Task: estimate the r2SCAN+rVV10 on rescaled r2SCAN geometries result for a B_i center in Ti2CN (space group I4_1/amd) (in equilibrium with B2H6 and H2 at 1 bar each, compound phases excluded) (remark: not checked against measurements).
Answer: base-10 logarithm of the solid solubility of boron at 100 °C in atoms per matrix atom -44.0, base-10 logarithm of the solid solubility of boron at 400 °C in atoms per matrix atom -22.1 and base-10 logarithm of the solid solubility of boron at 800 °C in atoms per matrix atom -11.8

Q: What does r2SCAN+rVV10 on rescaled r2SCAN geometries give for a B_i center in PtAl2 (space group Fm-3m) (B on the Pt site with the host atom pushed off it, p(B2H6) = p(H2) = 1 bar, assuming no compound formation) (remark: not checked against measurements; the lowest interstitial has a host atom off its site, which may take a high barrier to reach; in the undisturbed crystal it would dissolve less, bind to vacancies much more strongly and perhaps move faster)?
A: The base-10 logarithm of the solid solubility of boron at 100 °C in atoms per matrix atom is -9.9 and the base-10 logarithm of the solid solubility of boron at 400 °C in atoms per matrix atom is -2.8.

Task: estimate the PBEsol on rescaled r2SCAN geometries result for the B–vacancy complex in Ta (space group P4_2/mnm) (ground-state Ta site, vacancies at equilibrium, 1 bar B2H6 + 1 bar H2, ignoring compound formation) (remark: not checked against measurements; beyond the dilute limit, so only a formal value).
Answer: base-10 logarithm of the solid solubility of boron at 400 °C in atoms per matrix atom 0.6 and base-10 logarithm of the solid solubility of boron at 800 °C in atoms per matrix atom 2.7